Ir atom dissolved interstitially in amorphous Hf2Si2O5N2, ε_F = E_g/2, referenced to the VBM by r²SCAN (remark: not checked against measurements; a learned potential made the glass; no lower charge was tried) => most stable charge state 0.00 e
gallium phosphide GaP in F-43m, No. 216, substitutional Ni on the Ga site at the Ga-core 90° Shockley partial, Burgers vector 1/6⟨112⟩, line along ⟨110⟩, glide plane (111), core structure: glide set, with the double-period reconstruction, one defect per 15.4 Å of line by HSE06 on r2SCAN geometries (remark: not checked against measurements) => most stable charge state (at the core, Fermi level at mid-gap) 0.00 e, most stable charge state (in the bulk, Fermi level at mid-gap) -1 e, transition level above the bulk valence band (+2/0, at the core) 0.85 eV, transition level above the bulk valence band (0/-1, in the bulk) 0.38 eV, transition level above the bulk valence band (-1/-2, in the bulk) 1.64 eV
an extra Mo atom in amorphous Y2O3, Fermi level at mid-gap by r²SCAN (remark: not checked against measurements; a learned potential made the glass) => most stable charge state 3 e
isolated Rh atom dissolved in a-SiO2 (OH:Si = 1:6), ε_F = E_g/2, referenced to the VBM by HSE06 on r2SCAN geometries (remark: not checked against measurements; the glass is a bond-switching model) => most stable charge state 1 e
gallium arsenide GaAs in F-43m, No. 216, substitutional Au on the Ga site at the Ga-core 90° Shockley partial, Burgers vector 1/6⟨112⟩, line along ⟨110⟩, glide plane (111), core structure: glide set, with the double-period reconstruction, one defect per 16.0 Å of line by HSE06 on r2SCAN geometries (remark: not checked against measurements) => most stable charge state (at the core, Fermi level at mid-gap) 0.00 e, most stable charge state (in the bulk, Fermi level at mid-gap) -1 e, transition level above the bulk valence band (+2/0, at the core) 0.54 eV, transition level above the bulk valence band (+1/0, in the bulk) 0.02 eV, transition level above the bulk valence band (0/-1, in the bulk) 0.36 eV, transition level above the bulk valence band (-1/-2, in the bulk) 0.70 eV
Fe dissolved interstitially in a-SiCN:H with 39% H, ε_F = E_g/2, referenced to the VBM by HSE06 on r2SCAN geometries (remark: not checked against measurements; the glass is a bond-switching model) => most stable charge state 0.00 e
Mo atom dissolved interstitially in amorphous La2Si2O7, ε_F = E_g/2, referenced to the VBM by r²SCAN (remark: not checked against measurements; a learned potential made the glass; a higher charge may be more stable) => most stable charge state 4 e
SiC in F-43m, No. 216, Si-site V at the 90° C-core Shockley partial, Burgers vector 1/6⟨112⟩, line along ⟨110⟩, glide plane (111), core structure: glide set, with the double-period reconstruction, one defect per 12.3 Å of line by HSE06 on r2SCAN geometries (remark: not checked against measurements) => most stable charge state (at the core, Fermi level at mid-gap) 0.00 e, most stable charge state (in the bulk, Fermi level at mid-gap) 1 e, transition level above the bulk valence band (+1/0, at the core) 0.78 eV, transition level above the bulk valence band (0/-1, at the core) 1.86 eV, transition level above the bulk valence band (+1/0, in the bulk) 1.16 eV, transition level above the bulk valence band (0/-1, in the bulk) 2.08 eV
GaSb in F-43m, Mg on Ga's site at the Sb core of the 30° Shockley partial, Burgers vector 1/6⟨112⟩, line along ⟨110⟩, glide plane (111), core structure: glide set, with its core atoms paired along the line, one defect per 17.3 Å of line by HSE06 on r2SCAN geometries (remark: not checked against measurements; an electronic state is unsure) => most stable charge state (at the core, Fermi level at mid-gap) -1 e, most stable charge state (in the bulk, Fermi level at mid-gap) -1 e
Mg atom dissolved interstitially in amorphous ZrSiO4, ε_F = E_g/2, referenced to the VBM by r2SCAN+rVV10 on r2SCAN geometries (remark: not checked against measurements; a learned potential made the glass) => most stable charge state 2 e
Mg atom dissolved interstitially in amorphous Nb2O5, ε_F = E_g/2, referenced to the VBM by PBEsol on r2SCAN geometries (remark: not checked against measurements; a learned potential made the glass) => most stable charge state 2 e
Co atom dissolved interstitially in amorphous Y2O3, ε_F = E_g/2, referenced to the VBM by r²SCAN (remark: not checked against measurements; a learned potential made the glass) => most stable charge state 1 e
Ag dissolved interstitially in a-SiCN:H with 21% H, ε_F = E_g/2, referenced to the VBM by r²SCAN (remark: not checked against measurements; the glass is a bond-switching model; no lower charge was tried; the guest binds to a flaw of the glass in some cells) => most stable charge state -1 e
Au atom dissolved interstitially in amorphous Al2O3, ε_F = E_g/2, referenced to the VBM by PBEsol on r2SCAN geometries (remark: not checked against measurements; a learned potential made the glass) => most stable charge state 1 e
La atom dissolved interstitially in amorphous Zr2Al2O7, ε_F = E_g/2, referenced to the VBM by PBEsol on r2SCAN geometries (remark: not checked against measurements; a learned potential made the glass) => most stable charge state 3 e
Rh atom dissolved interstitially in amorphous Si2N2O, ε_F = E_g/2, referenced to the VBM by DD-PBE0 on r2SCAN geometries (remark: not checked against measurements; a learned potential made the glass; no lower charge was tried; the guest binds to a flaw of the glass in some cells) => most stable charge state 0.00 e
K atom dissolved interstitially in amorphous HfO2, ε_F = E_g/2, referenced to the VBM by r2SCAN+rVV10 on r2SCAN geometries (remark: not checked against measurements; a learned potential made the glass) => most stable charge state 1 e
densified glassy SiO2 with a single La interstitial, ε_F = E_g/2, referenced to the VBM by HSE06 on r2SCAN geometries (remark: not checked against measurements; the glass is a bond-switching model) => most stable charge state 1 e
Si in Fd-3m, No. 227, interstitial Ca at the perfect screw dislocation, Burgers vector 1/2⟨110⟩, line along ⟨110⟩, core structure: glide set, reconstructed with a double period, one defect per 15.4 Å of line by HSE06 on r2SCAN geometries (remark: not checked against measurements) => most stable charge state (at the core, Fermi level at mid-gap) 1 e, most stable charge state (in the bulk, Fermi level at mid-gap) 2 e, transition level above the bulk valence band (+2/+1, at the core) 0.49 eV, transition level above the bulk valence band (+2/+1, in the bulk) 0.92 eV
Al atom dissolved interstitially in amorphous La2Hf2O7, ε_F = E_g/2, referenced to the VBM by DD-PBE0 on r2SCAN geometries (remark: not checked against measurements; a learned potential made the glass) => most stable charge state 3 e
ZnO in P63mc, Hg on Zn's site at the perfect basal screw dislocation, Burgers vector 1/3⟨11-20⟩, line along ⟨11-20⟩, core structure: shuffle set, in the middle of a six-membered ring, one defect per 12.9 Å of line by HSE06 on r2SCAN geometries (remark: not checked against measurements) => most stable charge state (at the core, Fermi level at mid-gap) 0.00 e, most stable charge state (in the bulk, Fermi level at mid-gap) 0.00 e
Co atom dissolved interstitially in amorphous In2O3, ε_F = E_g/2, referenced to the VBM by DD-PBE0 on r2SCAN geometries (remark: not checked against measurements; a learned potential made the glass) => most stable charge state 3 e
aluminum nitride AlN in P6_3mc, No. 186, substitutional Ca on the Al site at a pure-edge threading dislocation (b = a), Burgers vector 1/3⟨11-20⟩, line along [0001], glide plane (1-100), core structure: 4 ring, one defect per 10.0 Å of line by HSE06 on r2SCAN geometries (remark: not checked against measurements) => most stable charge state (at the core, Fermi level at mid-gap) -1 e, most stable charge state (in the bulk, Fermi level at mid-gap) -1 e, transition level above the bulk valence band (+1/0, at the core) 0.55 eV, transition level above the bulk valence band (0/-1, at the core) 1.01 eV, transition level above the bulk valence band (+1/0, in the bulk) 0.37 eV, transition level above the bulk valence band (0/-1, in the bulk) 0.99 eV
BAs in F-43m, Au on B's site at the B core of the 90° Shockley partial, Burgers vector 1/6⟨112⟩, line along ⟨110⟩, glide plane (111), core structure: glide set, with the double-period reconstruction, one defect per 13.5 Å of line by HSE06 on r2SCAN geometries (remark: not checked against measurements) => most stable charge state (at the core, Fermi level at mid-gap) 0.00 e, most stable charge state (in the bulk, Fermi level at mid-gap) -1 e, transition level above the bulk valence band (+1/0, at the core) 0.59 eV, transition level above the bulk valence band (+1/0, in the bulk) 0.21 eV, transition level above the bulk valence band (0/-1, in the bulk) 0.70 eV, transition level above the bulk valence band (-1/-2, in the bulk) 1.36 eV